DFT results

Ca$_{2}$CuF$_{8}$(100) slab (C2/m), slab thickness = 8.9 Å; PBEsol+D3(BJ); max. atomic spin moment m$_{s}$ 0.484 Bohr magnetons
SrTeO$_{4}$ (strontium tellurate) (P2/c), (010)-oriented surface, slab thickness = 12.1 Å; TPSS; ionisation energy 5.43 eV